## Pd4Mg3Al [Im-3m]
AM05 results
remark: doubtful: it includes the strain energy of another functional's geometry
PdAl–PdMg mixing energy (Pm3̄m endmembers as reference): -12.35 meV atom⁻¹

## Pd₄MgAl₃ [Im3̄m]
optB88-vdW results
remark: doubtful: it includes the strain energy of another functional's geometry
PdAl–PdMg mixing energy (Pm3̄m endmembers as reference): -25.40 meV atom⁻¹